At the r2SCAN+rVV10 level, dangling bond on a silicon atom with two Si and one O nearest neighbors, in the vicinity of the HfSiO4/Si(001) interface (0.6 Å into the Si from interface 2, the lower (001) face of Si against HfSiO4, total charge 0, reaction: Si-H + HF → Si-F + H2) (remark: one path at one site in one model; an end point may not be fully relaxed; more than one step, with one saddle converged; HSE06 and r2SCAN have different tops; not checked against measurements) shows an E(TS) w.r.t. isolated passivated site (q = 0) + gas-phase HF of 0.94 eV. According to HSE, a Si dangling bond (backed by three Si, a centre of the Pb family) near the interface of SiO2 on Si0.75Ge0.25(110) with the in-plane lattice parameter of the Si0.75Ge0.25 fixed to that of Si (0.7 Å into the Si0.75Ge0.25 from interface 2, total charge 0, reaction: Si-H + HF → Si-F + H2) (remark: one path at one site in one model; an end point may not be fully relaxed; not checked against measurements) has an E(TS) w.r.t. isolated passivated site (q = 0) + gas-phase HF of 2.09 eV and a total-energy change from separated reactants to separated products of -0.58 eV.